{"compound": "Al₃CuNiPdZr₃", "space_group": "P-6", "method": "DFT-LDA", "remark": "doubtful: it includes the strain energy of another functional's geometry", "formation energy [eV/atom]": -0.64}
{"compound": "ferric chloride (FeCl₃)", "system": "two-dimensional structure", "method": "HSEsol", "remark": "not the ground state; doubtful: this k-mesh is coarse for a metal", "ionization potential [eV]": 8.63}
{"compound": "Y-Ti-Ir compound Y₂TiIr₃", "space_group": "P4/mmm", "method": "PET-MAD-S 1.6 (machine-learned potential)", "shear modulus (Hill average) [GPa]": 58.14, "Young's modulus (Hill average) [GPa]": 154.8, "elastic constant C11 [GPa]": 230.2, "elastic constant C12 [GPa]": 107.7, "elastic constant C13 [GPa]": 109.8, "elastic constant C33 [GPa]": 267.1}
{"compound": "Zr3TiO8", "space_group": "I-42m", "system": "+1.6% biaxial strain in the (001) plane", "method": "mBJ", "theoretical smallest direct gap [eV]": 4.375}
{"compound": "SiH3Cl", "space_group": "Cmc21", "system": "at 1 GPa", "method": "rev-vdW-DF2", "volume [Å³/atom]": 14.2}
{"compound": "TiHf₃C₂S₂", "space_group": "P-3m1", "system": "-1.2% isotropic strain within the (0001) plane", "method": "OFR2", "theoretical band gap [eV]": 0.00}
{"compound": "Ni₂Pt₄RuMnFe₄", "space_group": "P4mm", "method": "PET-OMat-S (machine-learned potential)", "volume [Å³/atom]": 13.4}
{"compound": "CaPbTeO6", "space_group": "P312", "system": "on the lattice of SrPbTeO6", "method": "HSE", "electron effective mass [m_e]": 0.41}
{"compound": "Na₃Sc₃Ga₂N₆ (sodium scandium gallium nitride)", "space_group": "P-6", "system": "+0.8% isotropic strain within the (0001) plane", "method": "HSE", "theoretical band gap [eV]": 0.77}
{"compound": "InGaMgSe₄ (indium gallium magnesium selenide)", "space_group": "R3m", "method": "HISS", "theoretical smallest direct gap [eV]": 0.828, "hole mass (harmonic mean over directions) [m_e]": 0.553}
{"compound": "sodium aluminum tungstate (NaAlW₂O₈)", "space_group": "P-3m1", "system": "using the InAlW₂O₈ cell parameters", "method": "GGA-PBEsol", "onset of strong absorption (10 per μm) [eV]": 4.727, "reflectance at 589 nm [%]": 10.45, "refractive index at 589 nm": 1.955, "extinction coefficient at 589 nm": 0.000, "refractive index at 193 nm": 2.016, "extinction coefficient at 193 nm": 0.717, "observed": "unstrained NaAlW2O8 (orthorhombic): refractive index = 1.702 (at 589 nm, greatest principal value)"}
{"compound": "Fr2Sb3", "space_group": "Fmmm", "method": "GGA-PBEsol", "remark": "doubtful: the gap is so narrow that the bands may be inverted", "electron effective mass [m_e]": 0.48}
{"compound": "Cu₃AuS₂ (copper gold sulfide)", "space_group": "R32", "system": "+4.5% uniaxial deformation along [0001], cell otherwise fixed", "method": "r²SCAN", "electron effective mass [m_e]": 0.65}
{"compound": "Mg₂SiGeO₆", "space_group": "P1", "system": "uniaxial strain ε = -1.5% along [001]", "method": "r²SCAN", "longest distance from Mg to its first shell of neighbours [Å]": 2.283, "mean transverse strain [%]": 0.880}
{"compound": "Co₅B₂ (cobalt boride)", "space_group": "C2/c", "method": "GGA-PBEsol", "density of states within about 0.4 eV of the Fermi level [states/eV per atom]": 1.037, "spin polarisation near the Fermi level [%]": -54.28, "shear modulus (Hill average) [GPa]": 99.23, "Young's modulus (Hill average) [GPa]": 265.6, "largest spin moment on one atom [μB]": 1.190, "Poisson's ratio (Hill average)": 0.338}
{"compound": "Fe2Pd5", "space_group": "Immm", "method": "PBEsol+DMFT", "largest lasting moment of a d shell in the paramagnet [μB]": 2.901, "largest instantaneous moment of a d shell [μB]": 3.025}
{"compound": "BiAsSe", "space_group": "Pnma", "method": "r²SCAN+D3(BJ)", "remark": "doubtful: it includes the strain energy of another functional's geometry", "formation energy [eV/atom]": -0.18}
{"compound": "MgIn₂HfO₆ (magnesium indium hafnium oxide)", "space_group": "R-3", "method": "r²SCAN", "volume [Å³/atom]": 12.4}
{"compound": "Co-Ni-Al compound Co₂NiAl₅", "space_group": "R-3m", "system": "at p = 1.5 GPa", "method": "GGA-PBEsol", "volume [Å³/atom]": 13.4}
{"compound": "lutetium phosphate (LuPO₄)", "space_group": "I4₁/amd", "system": "using the LuSbO₄ cell parameters", "method": "GGA-PBEsol", "onset of strong absorption (10 per μm) [eV]": 5.330, "reflectance at 589 nm [%]": 9.992, "refractive index at 589 nm": 1.924, "extinction coefficient at 589 nm": 0.000, "refractive index at 193 nm": 2.467, "extinction coefficient at 193 nm": 0.979}
{"compound": "rhodium metal (Rh)", "space_group": "Fm-3m", "system": "uniaxial strain ε = -1.2% along [111]", "method": "r²SCAN", "density of states within about 0.2 eV of the Fermi level [states/eV per atom]": 1.251, "mean Fermi velocity [10⁵ m/s]": 6.345, "energy relative to the unstrained cell [meV/atom]": 3.167, "uniaxial stress, positive in tension [GPa]": -6.191}
{"compound": "Fe-Mn compound Fe₂Mn", "space_group": "C2/m", "system": "uniaxial strain ε = +3% along [010]", "method": "GGA-PBEsol", "volume [Å³/atom]": 10.5}
{"compound": "Nb-Mn-Pd compound NbMnPd₆", "space_group": "P4/mmm", "system": "at p = 10 GPa", "method": "GGA-PBEsol", "magnetic moment [μB/atom]": 0.57}
{"compound": "Cs₃ReH₆ (cesium rhenium hydride)", "space_group": "Fm-3m", "method": "PBEsol+SOC", "density of states within about 0.2 eV of the Fermi level [states/eV per atom]": 0.460, "largest spin moment on one atom [μB]": 1.673, "largest orbital moment on one atom, in size [μB]": 0.478}